When W on Zr's site in monoclinic ZrO2 in P21/c (in its lowest form at each charge) is calculated with HSE (remark: not checked against measurements), the (+2/+1) double donor level above the valence band is 2.96 eV, the pressure coefficient of the energy separation from the VBM up to the (+2/+1) level is -1 meV/GPa and the pressure coefficient of the energy separation from the (+2/+1) level up to the CBM is -3 meV/GPa.